Simulation summary

LDA on PBEsol geometries run on amorphous Ti45B30N25, melt-quenched (remark: some light atoms bonded to each other; a learned potential made the glass) finished: total DOS per atom at the Fermi energy = 0.45 states/(eV atom)
HSE06 (relaxed in HSE06) run on interstitial F in amorphous Ga2O3, mean over sites (remark: a learned potential made the glass; not checked against measurements; a lower hop is often missed; one hop doesn't show how mobile it is) finished: minimum migration barrier for a single F hop in the -1 charge state = 0.98 eV